Calculated properties

| formula | space group | case | theory | calculated electronic band gap [eV] |
|---|---|---|---|---|
| trigonal ZnCdCaSb2 | P3m1 | ε_biax = -1% in the (0001) plane | DFT-PBE | 0.00 |
| monoclinic Al4NiPtIr2 | Pm | - | DFT-PBE | 0.00 |
| BaSb2O6 | P-31m | - | revTPSS | 3.21 |
| orthorhombic TiSiTe2 | Pmm2 | 4.5 GPa | DFT (LDA) | 0.00 |